{"formula": "BaPbCl4", "sg": "No. 123", "xc": "PET-MAD-S 1.6 (machine-learned potential)", "stiffness matrix element C44 [GPa]": 7.58, "Poisson's ratio from the Hill-averaged bulk and shear moduli": 0.356, "longitudinal sound velocity v_l (polycrystalline) [km s⁻¹]": 3.496, "polycrystalline transverse sound velocity [km s⁻¹]": 1.653, "θ_D^el [K]": 176.8}
{"formula": "RaSr2Pb6As6", "sg": "No. 162", "xc": "PET-MAD-S 1.6 (machine-learned potential)", "stiffness matrix element C44 [GPa]": 16.73, "Poisson's ratio from the Hill-averaged bulk and shear moduli": 0.401, "longitudinal sound velocity v_l (polycrystalline) [km s⁻¹]": 2.495, "polycrystalline transverse sound velocity [km s⁻¹]": 1.014, "θ_D^el [K]": 107.7}
{"formula": "GaAl2Bi3", "sg": "P3m1", "case": "on the lattice of GaAl2Sb3", "xc": "PET-OMat-S (machine-learned potential)", "stiffness matrix element C44 [GPa]": 17.46, "Poisson's ratio from the Hill-averaged bulk and shear moduli": 0.346, "longitudinal sound velocity v_l (polycrystalline) [km s⁻¹]": 3.571, "polycrystalline transverse sound velocity [km s⁻¹]": 1.732, "θ_D^el [K]": 186.2}
{"formula": "Sc2FeCo", "sg": "No. 123", "xc": "MACE-MPA-0 (machine-learned potential)", "stiffness matrix element C44 [GPa]": 38.41, "Poisson's ratio from the Hill-averaged bulk and shear moduli": 0.324, "longitudinal sound velocity v_l (polycrystalline) [km s⁻¹]": 5.740, "polycrystalline transverse sound velocity [km s⁻¹]": 2.928, "θ_D^el [K]": 392.9}
{"formula": "Sr4Sc2C", "sg": "No. 141", "xc": "SevenNet-l3i5 (machine-learned potential)", "stiffness matrix element C44 [GPa]": 16.17, "Poisson's ratio from the Hill-averaged bulk and shear moduli": 0.281, "longitudinal sound velocity v_l (polycrystalline) [km s⁻¹]": 3.834, "polycrystalline transverse sound velocity [km s⁻¹]": 2.118, "θ_D^el [K]": 214.7}
{"formula": "Cs2TeO4", "sg": "No. 139", "xc": "SevenNet-0 (machine-learned potential)", "remark": "doubtful: it relaxed to a cell whose proportions differ from the given one's by over 8%", "stiffness matrix element C44 [GPa]": 9.47, "Poisson's ratio from the Hill-averaged bulk and shear moduli": 0.189, "longitudinal sound velocity v_l (polycrystalline) [km s⁻¹]": 3.093, "polycrystalline transverse sound velocity [km s⁻¹]": 1.916, "θ_D^el [K]": 228.0}
{"formula": "LaCoIn6", "sg": "No. 123", "xc": "PET-OMat-S (machine-learned potential)", "stiffness matrix element C44 [GPa]": 26.01, "Poisson's ratio from the Hill-averaged bulk and shear moduli": 0.298, "longitudinal sound velocity v_l (polycrystalline) [km s⁻¹]": 3.666, "polycrystalline transverse sound velocity [km s⁻¹]": 1.966, "θ_D^el [K]": 224.1}
{"formula": "ScTaMoIr", "sg": "No. 216", "case": "fixed TiTaMoIr cell", "xc": "DFT-PBEsol", "stiffness matrix element C44 [GPa]": 100.5, "Poisson's ratio from the Hill-averaged bulk and shear moduli": 0.314, "longitudinal sound velocity v_l (polycrystalline) [km s⁻¹]": 5.419, "polycrystalline transverse sound velocity [km s⁻¹]": 2.819, "θ_D^el [K]": 377.6}
{"formula": "Mg2HgBN3", "sg": "No. 139", "xc": "PET-OMAD-S (machine-learned potential)", "stiffness matrix element C44 [GPa]": 33.97, "Poisson's ratio from the Hill-averaged bulk and shear moduli": 0.366}
{"formula": "Ag3Ni", "sg": "No. 123", "xc": "PET-OMat-S (machine-learned potential)", "stiffness matrix element C44 [GPa]": 53.50, "Poisson's ratio from the Hill-averaged bulk and shear moduli": 0.382, "longitudinal sound velocity v_l (polycrystalline) [km s⁻¹]": 3.764, "polycrystalline transverse sound velocity [km s⁻¹]": 1.645, "θ_D^el [K]": 219.9}
{"formula": "Ba2CaSb2", "sg": "P-3m1", "xc": "DFT (LDA)", "stiffness matrix element C44 [GPa]": 14.84, "Poisson's ratio from the Hill-averaged bulk and shear moduli": 0.354, "longitudinal sound velocity v_l (polycrystalline) [km s⁻¹]": 3.052, "polycrystalline transverse sound velocity [km s⁻¹]": 1.450, "θ_D^el [K]": 144.3}
{"formula": "Ni3Au4", "sg": "No. 139", "xc": "EAM (force field)", "stiffness matrix element C44 [GPa]": 62.76, "Poisson's ratio from the Hill-averaged bulk and shear moduli": 0.400, "longitudinal sound velocity v_l (polycrystalline) [km s⁻¹]": 3.462, "polycrystalline transverse sound velocity [km s⁻¹]": 1.415, "θ_D^el [K]": 195.6}